Simulation summary

| Crystal | Space group | Functional | Density [g/cm3] | Signed distance to the hull of all other phases (positive above) [meV atom⁻¹] | Density of states at the Fermi energy [per eV per atom] |
|---|---|---|---|---|---|
| Nd3Zn2Cl2 | I4/mmm | r²SCAN+rVV10 | 6.41 | 88 | 0.50 |